Calculated properties

Within r²SCAN, HfGe3O8 (space group P-1) (P-1 order with 46% unlike pairs) is found to have an energy relative to the P2 order of -0.652 meV/atom.